First-principles data

Formula & Space group & System & Method & Remark & Substitution energy [eV] \\
\hline
Sc$_{4}$As$_{3}$Te & No. 65 & substitutional lutetium on the scandium site (LuSc) (next to 5 As and 1 Te), 1 out of 16 & SCAN+rVV10 & doubtful: it includes the strain energy of another functional's geometry & -0.07 \\
chalcopyrite ZnGeAs$_{2}$ & No. 122 & substitutional boron on the germanium site (BGe), 1 out of 8 & PBEsol & - & 0.99 \\
Cd$_{5}$ZnSe$_{5}$Te & No. 1 & substitutional arsenic on the selenium site (AsSe) (site 2 of 5), 1 out of 10 & HSE06 & doubtful: it includes the strain energy of another functional's geometry & 2.39 \\
Sn$_{2}$GeSi$_{2}$ & No. 12 & substitutional antimony on the germanium site (SbGe), 1 out of 6 & rev-vdW-DF2 & doubtful: it includes the strain energy of another functional's geometry & 0.76 \\
Hf2ZrSeTe5 & P3m1 & Ta substituting for Hf (next to 6 Te), 1 in 8 & PET-OMAD-S (machine-learned potential) & doubtful: it includes the strain energy of another functional's geometry & 1.61 \\
PtCu$_{6}$ & No. 166 & substitutional gold on the platinum site (AuPt), 1 out of 4 & HSE06 & - & 0.53 \\
Ti2CoZn & P4/mmm & Ni substituting for Zn, 1 in 8 & r²SCAN+rVV10 & doubtful: the cells may be in different spin or electronic states, so their differences needn't come from the stated change & -2.42 \\
B1 PbSe & - & substitutional gadolinium on the lead site (GdPb), 1 out of 16 & HSE06 & doubtful: it includes the strain energy of another functional's geometry & -2.83 \\
MgAgBi & No. 129 & substitutional germanium on the bismuth site (GeBi), 1 out of 8 & PBEsol & - & 0.18 \\
CdHgTe2 & I-42d & Au substituting for Cd, 1 in 8 & PBEsol & - & 1.10 \\
YVO$_{4}$ & No. 141 & substitutional iridium on the yttrium site ($\mathrm{Ir_{Y}}$), 1 out of 6 & HSE06 & doubtful: it includes the strain energy of another functional's geometry & 11.25 \\
K3NaMo2O8 & P-3m1 & N substituting for O (3-fold site), 1 in 24 & HSE06 & - & 5.29 \\